compound & space group & system & theory & remark & result \\
\hline
the gas-phase reaction HfI4 → HfI3 + I & - & - & a collision-limit estimate on ωB97M(2)//PBE0-D3(BJ) & not checked against measurements & upper-limit estimate of log10(k_∞ / s⁻¹) at T = 200 °C -22.2; upper-limit estimate of log10(k_∞ / s⁻¹) at T = 300 °C -15.3; upper-limit estimate of log10(k_∞ / s⁻¹) at T = 400 °C -10.4 \\
ScAl7N8 & Cm & O on N's site, an ordered alloy, on the 2a site with 3 Al + 1 Sc neighbours at a mean 1.92 Å, in the growth that favours it most, with chemical potentials relative to the elements of -4.83 eV for O and -1.96 eV for N & r2SCAN with HSE06 band edges & the host itself is unstable; the chemical potentials are unsure; not checked against measurements & formation energy at the VBM for charge state +1 -2.59 eV; formation energy at the VBM for charge state -1 7.39 eV; formation energy at the VBM for charge state -2 12.97 eV; defect formation energy with E_F halfway between the VBM and CBM 0.08 eV \\
Ta at the coincidence interface of Ru(0001) with Ta-terminated WC-type TaN(0001) & - & one solute atom per 1.01 nm², matched at 16:13 surface cells, rotated by 13.9°, TaN strained by 2.2% and 2.2% & DFT-r2SCAN & this method missed its lab check; an idealized interface, with no sites tried inside the TaN; the host has moments that may be an artifact; the conductor would break within itself first & Rice-Wang ΔW_sep per solute, solute retained on the cleaved Ru surface (< 0 embrittling) -0.33 eV; W_sep(segregated) − W_sep(clean), solute on the Ru free surface -0.05 J m-2 \\
amorphous InGaZnO4 (cooled at 270 K/ps) & - & O atom (bonded to 1 In and 2 Ga; 3.12 Å from the defect) at interstitial H (charge +1; as a hydroxyl; nearest metals Zn at 2.3 Å, Zn at 2.4 Å, Ga at 2.5 Å, Ga at 2.8 Å and In at 3.2 Å) & DFT-r2SCAN & such values missed their lab check; a learned potential made the glass & ¹⁷O C_Q 3.90 MHz; EFG asymmetry parameter η 0.56 \\
Ru(0001) surface with a 1/4 ML p(2×2) oxygen adlayer in hcp hollow sites & - & O atom (bonded to H and C; donating an H bond to O) of intact adsorbed acetic acid, coverage 0.99 per nm² & RPBE ΔSCF on r2SCAN+rVV10 geometries & - & E_B(O 1s) (E_F = 0, calibrated to one experimental line) 533.21 eV \\
gas-phase reaction Mo(O)HBr2 → MoOBr + HBr & - & - & ωB97M(2)//PBE0-D3(BJ) & not checked against measurements; the saddle lies below the separated products; the products need a change of spin & single-step barrier height in enthalpy at 298 K 219.5 kJ mol⁻¹ \\
gas-phase reaction YCl2(NHtBu) → YCl2 + NHtBu & - & - & ωB97M-V//PBE0-D3(BJ) & not checked against measurements & BDE at 298 K 402.8 kJ mol⁻¹; free energy change ΔG for the reaction at 298 K, 1 bar 349 kJ mol⁻¹; free energy change ΔG for the reaction at 500 K, 1 bar 310 kJ mol⁻¹; free energy change ΔG for the reaction at 700 K, 1 bar 270 kJ mol⁻¹ \\
monoclinic HfO2 & No. 14 & interstitial boron atom, net spin 1 μB at charge -2 and 0 μB at charge -3, in a metastable form at charge -3 & DFT-HSE06 & one charge is never the lowest (negative U) & ΔQ in the one-dimensional configuration coordinate diagram (-2/-3) 2.96 amu^½ Å; largest single-atom relaxation between charge states -2 and -3 0.15 angstrom \\
diamond cubic Si & Fd-3m & N on Si's site, net spin 0 μB at charge +1 and 1 μB at charge 0 & HISS & one vibration describes it poorly; such values missed their lab check & S (q = +1, from the q = 0 geometry) 12; accepting-mode phonon energy ħΩ for charge state +1, along the +1/0 configuration coordinate 37 meV; S (q = 0, from the q = +1 geometry) 23; accepting-mode phonon energy ħΩ for charge state 0, along the +1/0 configuration coordinate 23 meV \\
polar orthorhombic (Pca21) HfO2 with Sc on 6.25% of the cation sites and compensating vacancies on 1.56% of the O sites & - & (111) film at -2% biaxial strain, one quasi-random Hf30Sc2O63 cell, single domain, axis 1 the long one and 3 along the polarization as counted from fluorite & r2SCAN+rVV10 & not checked against measurements & piezoelectric modulus d33,f of a laterally clamped film along the surface normal -2.28 pm/V \\
ordered Hf0.5Zr0.5O2 & No. 7 & nitrogen–carbon complex (N_O–C_O), polar orthorhombic phase, Hf and Zr in alternate (001) planes, charge -1, on the O site with 2 Hf at 2.12 to 2.24 Å and 2 Zr at 2.15 to 2.26 Å and the O site with 2 Zr at 2.04 to 2.16 Å and 1 Hf at 2.13 Å & DFT-r2SCAN & - & Bader charge of one Zr atom 2.9 Å from the defect center 2.54 e; Bader charge of one O atom 3.1 Å from the defect center -1.34 e; Bader charge of one Hf atom 3.2 Å from the defect center 2.63 e; avg. Bader charge (2 O sites, 3.3 Å from defect center) -1.33 e; Bader charge of one O atom 3.5 Å from the defect center -1.34 e; Bader charge of one Hf atom 3.6 Å from the defect center 2.62 e \\
the Σ43 (761)[-111] symmetric tilt grain boundary in fcc Rh & - & - & DFT-r2SCAN & a lower structure may exist; may depend on the cell's size & shortest Rh–Rh interatomic distance 2.45 angstrom \\
H_i defect in amorphous In-Ga-Zn oxide, cation ratio In:Ga:Zn = 4:1:1 & - & mean over sites & HISS & a learned potential made the glass; not checked against measurements & minimum one-hop energy barrier, proton to another O atom, q = +1 0.63 eV \\
SiH3Cl adsorbed on hydroxylated monoclinic ZrO2(-111), with 4.5 bridging OH per nm² & - & coverage 0.75 per nm², intact & r2SCAN+rVV10 & a bond of the surface opens & net Bader charge of the adsorbate 0.16 e; adsorption-induced change in vacuum level, ΔE_vac 0.55 eV \\
R-stacked bilayer H-MoTe2 along the AbA BcB → AbA CaC sliding path & - & at -2% biaxial strain, sites lettered from the bottom, anions in capitals & DFT (LDA) & not checked against measurements & monolayer (1L) 2D stiffness C11 113.6 N/m; monolayer (1L) 2D stiffness C12 22.4 N/m \\
SiOCH, modeled as methylated amorphous SiO2 with 2.8 Si-CH3 and 1.4 OH per nm² & - & reaction O-[C5H13O2Si]* + MoO2Cl2 → O-MoO2Cl* + [C5H13O2Si]Cl at a full inhibitor layer of trimethoxy(propyl)silane (bound by Si(nPr)(OMe)3 + H* → SiC5H13O2* + CH4O; 0.7 per nm²), 1.45 nm² cell, gas at 10 Pa & transition-state theory on r2SCAN+rVV10 & not checked against measurements; one patch of a glass that a learned potential made; the slab may have a lower form; with estimated vibrations & log10 of the net turnover frequency in s⁻¹ at 250 °C, neglecting competing reactions -9.3; log10 of the net turnover frequency in s⁻¹ at 400 °C, neglecting competing reactions -7.3; log10 of the net turnover frequency in s⁻¹ at 550 °C, neglecting competing reactions -5.9 \\